Computed values

Crystal, Case, Method, Shortest adsorbate–surface Ti–Cu distance [Å], Shortest adsorbate–surface N–Cu distance [Å], Largest adsorption-induced change in Ti-N bond length [Å], Largest adsorption-induced change in C-N bond length [Å], Largest adsorption-induced change in C-H bond length [Å]
Ti(NMe2)4 adsorbed on bare Cu(111), "coverage 0.67 per nm², intact", r2SCAN+rVV10, 3.09, 2.12, 0.108, 0.025, -0.011